First-principles data

| formula | space group | method | mean density of states in a window of roughly ±0.2 eV centred on EF [states/eV per atom] | average vF [10⁵ m/s] |
|---|---|---|---|---|
| rock-salt CdTe | Fm-3m | MS2 | 0.389 | 5.811 |